LaY2Cd3 (P-3m1, no. 164) by r²SCAN => electronic density of states near the Fermi level (within about 0.4 eV) 0.882 states/eV per atom, enthalpy of mixing ΔH_mix from the Pm-3m end members LaCd and YCd 16.9 meV/atom
ZrVSn (P4/nmm, no. 129) by GGA-PBEsol => electronic density of states near the Fermi level (within about 0.4 eV) 0.597 states/eV per atom
W2ZnO4 (Fd-3m), -1.5% biaxial strain in the (111) plane by HISS => electronic density of states near the Fermi level (within about 0.4 eV) 0.284 states/eV per atom, elastic strain energy 1.947 meV/atom, average in-plane stress (tensile positive) -1.879 GPa
Cu5NiSn2 (I4/mmm) by vdW-DF-cx => electronic density of states near the Fermi level (within about 0.4 eV) 0.383 states/eV per atom
NbTiAl10 (P312) by GGA-PBEsol => electronic density of states near the Fermi level (within about 0.4 eV) 0.639 states/eV per atom
ZrPt6Si4 (P-6m2, no. 187) by optB88-vdW => electronic density of states near the Fermi level (within about 0.4 eV) 0.357 states/eV per atom
Ag3SF2 (C2/m, no. 12) by DFT-LDA => electronic density of states near the Fermi level (within about 0.4 eV) 0.263 states/eV per atom
PdCd2 (I4/mcm, no. 140), at the lattice parameters of PdIn2 by GGA-PBEsol => electronic density of states near the Fermi level (within about 0.4 eV) 0.316 states/eV per atom, ħω_p (directional average) 5.771 eV, in-plane Drude plasma frequency 6.290 eV, c-axis unscreened plasma energy 4.559 eV, orientation-averaged ρλ product 15.00 10⁻¹⁶ Ω m², (ρλ)_ab 12.85 10⁻¹⁶ Ω m²
Ba3Sc2O7 (I4/mmm) by optPBE-vdW => electronic density of states near the Fermi level (within about 0.4 eV) 0.994 states/eV per atom
NaLi2Se9 (Imm2, no. 44) by GGA-PBEsol => electronic density of states near the Fermi level (within about 0.4 eV) 0.263 states/eV per atom, modulus of rigidity (Hill average) 13.15 GPa, Young's modulus (Voigt–Reuss–Hill average) 34.14 GPa, ν (Hill average) 0.298, longitudinal wave velocity of the polycrystalline aggregate 3.149 km/s, polycrystalline transverse sound velocity 1.690 km/s
ReMo2S3Se2Te (Cm, no. 8) by HSE06+D3(BJ) => electronic density of states near the Fermi level (within about 0.4 eV) 0.344 states/eV per atom
Ta2NbV3 (R-3m, no. 166) by r²SCAN => electronic density of states near the Fermi level (within about 0.4 eV) 1.073 states/eV per atom, max. Γ phonon freq. (computed cell) 373.8 1/cm, enthalpy of mixing ΔH_mix from the Fd-3m end members TaV2 and TaNb2 15.45 meV/atom